{"formula": "Fe2Co", "sg": "I4/mmm", "xc": "HISS", "magnetic moment [μB per atom]": 2.6}
{"formula": "ordered Sr₀.₅Ca₀.₅Br₂", "sg": "Cmmm", "xc": "r2SCAN", "volume [Å³ per atom]": 36}
{"formula": "Co₂Pd₃Mg", "sg": "P3̄m1", "xc": "PBEsol", "remark": "without LO-TO splitting", "highest zone-center phonon [cm⁻¹]": 322}
{"formula": "RhRuSrP₂", "sg": "I4̄m2", "xc": "LAK", "volume [Å³ per atom]": 19}
{"formula": "AgBaGe₃", "sg": "I4mm", "xc": "MVS", "density of states within about 0.2 eV of the Fermi level [states/eV per atom]": 0.200}
{"formula": "TiNbGaAl", "sg": "Pmmm", "case": "+2% biaxial strain in the (100) plane, other dimensions held", "xc": "r2SCAN", "lowest optical phonon at the zone centre (negative if imaginary) [cm⁻¹]": 159.9}
{"formula": "AgRb₃I₂", "sg": "Immm", "xc": "HSE03", "calculated smallest direct gap [eV]": 2.386, "hole mass (harmonic mean over directions) [m_e]": 1.635, "shear modulus (Hill average) [GPa]": 4.46, "Young's modulus (Hill average) [GPa]": 11.37, "Poisson's ratio (Hill average)": 0.276, "longitudinal speed of sound in a polycrystal [km/s]": 2.088}
{"formula": "InZn₂AgSe₄", "sg": "I4̄2m", "case": "biaxially strained by -4.5% in the (001) plane", "xc": "AM05", "energy relative to the unstrained cell [meV/atom]": 19.98, "mean in-plane stress, positive in tension [GPa]": -2.725}